DFT results

Ge1 S2 Se2 Sr2 (space group Ama2, no. 40)
functional: r2SCAN+rVV10
F_vib including zero-point energy at 50 K: 30 meV atom⁻¹
F_vib including zero-point energy at 100 K: 25 meV atom⁻¹
F_vib including zero-point energy at 200 K: 4 meV atom⁻¹
F_vib including zero-point energy at 298 K: -29 meV atom⁻¹
F_vib including zero-point energy at 600 K: -170 meV atom⁻¹
F_vib including zero-point energy at 1000 K: -418 meV atom⁻¹

Ba3 Cu2 Rb2 S10 Sb2 (space group C2/m, no. 12)
functional: r2SCAN+rVV10
mean force-constant self-term for Rb: 27 N/m
mean force-constant self-term for Ba: 62 N/m
mean force-constant self-term for Cu: 68 N/m
mean force-constant self-term for Sb: 184 N/m
mean force-constant self-term for S: 104 N/m

BiZn2SbO6 (space group R3)
functional: DFT-r2SCAN
remark: signs depend on the cell's orientation
electronic term of the EO tensor element r33: -1.72 pm/V
electronic term of the EO tensor element r51: -0.23 pm/V
electronic term of the EO tensor element r11: 0.02 pm/V
electronic term of the EO tensor element r22: -0.02 pm/V
electronic term of the EO tensor element r41: 0.00 pm/V
electronic term of the EO tensor element r13: -0.23 pm/V

O5 Sr2 W1 (space group C2/c, no. 15), electrons in the conduction band
functional: HSE06 + spin-orbit coupling
Seebeck coefficient S at T = 900 K and doping concentration 1e+18 cm⁻³: -702 μV/K
Seebeck coefficient S at T = 900 K and doping concentration 1e+19 cm⁻³: -504 μV/K
Seebeck coefficient S at T = 900 K and doping concentration 1e+20 cm⁻³: -312 μV/K
Seebeck coefficient S at T = 900 K and doping concentration 1e+21 cm⁻³: -148 μV/K

potassium tetraperoxovanadate(V) (K3V(O2)4) (space group I-42m, no. 121)
functional: DFT-r2SCAN
mean force-constant self-term for K: 44 N/m
mean force-constant self-term for V: 616 N/m
mean force-constant self-term for O: 227 N/m

As2 Cl9 Cs3 (space group P-3m1, no. 164)
functional: r2SCAN+rVV10 and r2SCAN
ν of the strongest IR band: 182 cm⁻¹
IR intensity of the most intense mode: 841 km/mol
total IR intensity: 4110 km/mol
max. polar LO freq.: 311 cm⁻¹

Ge1 Mg2 N4 Si1 (space group Pmn21, no. 31)
functional: DFT-r2SCAN
highest linear electro-optical (Pockels) coefficient: 0.95 pm/V
maximum electro-optic figure of merit n³r: 8.86 pm/V
max. EO figure of merit n³r/εr (εr parallel to the field): 0.97 pm/V

Sr3AlSbO7 (space group I4mm)
functional: DFT-r2SCAN
remark: has imaginary modes
phonon ω_min (imaginary modes negative): -154 cm⁻¹
maximum phonon wavenumber: 912 cm⁻¹
maximum ωLO(Γ): 871 cm⁻¹